Calculated properties

tetragonal magnesium telluride (MgTe) in P42/mnm by PET-OMat-S (machine-learned potential) (remark: without LO-TO splitting) → top optical phonon 268 cm⁻¹
β-magnesium silver antimonide, biaxially strained by +1.5% in the (100) plane by PBEsol (remark: without LO-TO splitting) → top optical phonon 202 cm⁻¹
orthorhombic Nb2TaP5 in Cmc21 by PET-OMat-S (machine-learned potential) (remark: without LO-TO splitting) → top optical phonon 451 cm⁻¹
rock-salt scandium monoselenide in Fm-3m, +2% biaxial strain in (001), no Poisson relaxation by PBEsol (remark: without LO-TO splitting) → top optical phonon 249 cm⁻¹
tetragonal B7N5P2 in I-4m2 by MACE-MPA-0 (machine-learned potential) (remark: doubtful: it relaxed to a cell whose proportions differ from the given one's by over 8%; without LO-TO splitting) → top optical phonon 1035 cm⁻¹
Zn2TiSnO6 in R3, on the lattice of Zn2HfSnO6 by SevenNet-0+D3(BJ) (machine-learned potential) (remark: without LO-TO splitting) → top optical phonon 616 cm⁻¹
monoclinic lithium triniobate (LiNb3O8) in Cm, under 4 GPa by r²SCAN (remark: without LO-TO splitting) → top optical phonon 983 cm⁻¹
Sr2IrH5 in I4mm, +1.2% uniaxial strain along [001] by HSE06 (remark: without LO-TO splitting) → top optical phonon 2001 cm⁻¹
tetragonal SnIn2CdAs4 in I-42m by PBEsol (remark: without LO-TO splitting) → top optical phonon 221 cm⁻¹
trigonal ordered Mg2Sn0.5Ge0.5O4 in P3m1 by r2SCAN+D3(BJ)-ATM (remark: without LO-TO splitting) → top optical phonon 788 cm⁻¹
Ga4Al2P3As3 in P-4m2, +1.5% uniaxial strain along [100] by PBEsol (remark: without LO-TO splitting) → top optical phonon 425 cm⁻¹
GaAl4N2P3 in I-4m2, +1.6% biaxial strain in the (001) plane, other dimensions held by PBEsol (remark: without LO-TO splitting) → top optical phonon 559 cm⁻¹